Computed values

[GFN1-xTB (tight binding)] Al4PAs3 (Amm2, #38): Debye temperature ΘD from the average sound velocity = 352.3 K
[PET-MAD-S 1.6 (machine-learned potential)] Pb2Zn2Se2TeS (P3m1, #156): lowest ω_opt(Γ) (< 0 if imaginary) = -48.18 cm-1